DFT results

compound	symmetry	case	theory	result
CdMgZnSSe₂	Cc	+1.5% strain applied along the [010] axis	r²SCAN+SOC	calculated smallest valence-to-conduction band gap at the same k-point 2.045 eV
V₃Al intermetallic	P4/mmm	-	WC	lowest Γ-point phonon frequency excluding acoustic modes (imaginary reported as negative) 182.2 cm⁻¹